Formula  Space group  System  Method  Remark  Result
SrPdGe  #63  -  a learned potential, which relaxed it where DFT didn't  -  volume of the structure optimised with an ML potential alone 21.79 A^3/atom; formation energy (MLIP relaxation, no DFT) -0.685 eV/atom; energy relative to competing phases after MLIP-only relaxation 91 meV atom⁻¹
sulvanite-type copper tantalum sulfide  -  -  r²SCAN  -  average electron effective mass 1.27 m0
La3MgBi5  #193  -  PBEsol, quasi-harmonic to first order  -  average linear thermal expansion coefficient at 300 K (PBEsol) 18.2 ppm/°C; thermodynamic Gruneisen parameter γ_th from PBEsol at T = 300 K 2.15; thermal pressure coefficient αK_T at 300 K (PBEsol) 3.00 MPa/K
LiNbS2  #160  -  r2SCAN+rVV10  -  net magnetic moment μ 0.00 μB/atom
LiIrS2  #166  -  r2SCAN+rVV10  -  ρ 6.89 g/cc; cohesive energy of the solid 4.66 eV/atom
T2-MgAl2C2  -  gap: HSE06, wavelength: 589, thickness: 500  an independent-particle absorption spectrum (r2SCAN, shifted to HSE06's gap)  -  computed absorption onset relative to the band gap 1.34 eV; polarization anisotropy of the absorption onset 0.01 eV; linear absorption coefficient at a wavelength of 589 nm 0.00 per μm; theoretical maximum solar cell efficiency for a film 500 nm thick 0.1 %; 589 nm refractive index 2.76; birefringence at 589 nm 0.251
Li5Zn2Si2  #164  -  r2SCAN+rVV10  -  net magnetic moment μ 0.00 μB/atom
MnCd2P2  #12  -  HSE06  -  computed band gap E_g 0.44 eV
Li4SrSb2  #194  -  HSE06  -  computed band gap E_g 1.11 eV
RbIrS2  #166  -  r²SCAN  -  ρ 6.73 g/cc; decomposition energy (negative if stable) -26 meV atom⁻¹; cohesive energy of the solid 4.28 eV/atom
Li3SrCo2P3  #99  -  r²SCAN  the magnetic order is undecided  highest magnetic moment on any atom 0.68 μ_B; spontaneous magnetization 0.11 T; spin polarization ratio at the Fermi energy (absolute value) 15 %; min(E_non-FM) − E_FM 1 meV per magnetic atom
LaNi2GeP  #107  -  r2SCAN+rVV10  -  computed band gap E_g 0.00 eV
CaPd3Si2  P6/mmm  -  PBEsol  -  net magnetic moment μ 0.00 μB/atom
RbNaTiTe3  #63  -  r2SCAN+rVV10  -  formation enthalpy -0.98 eV/atom
orthorhombic SrCuO2  -  -  r2SCAN, from the optical spectrum  -  Drude plasma frequency 3.17 eV
BaAl4  #139  -  r2SCAN+rVV10  -  net magnetic moment μ 0.00 μB/atom